Simulation summary

Li7PH4 (I4/mmm, #139); DFT (PBEsol); volume: 9.9 Å³ per atom
Mn5As2Te2 (P-3m1, #164); r²SCAN+rVV10; volume: 23.1 Å³ per atom
NaLaTcO4 (Aem2, #39); r2SCAN meta-GGA; volume: 13.3 Å³ per atom
MnReCl6 (P312, #149); r²SCAN+U; volume: 26.3 Å³ per atom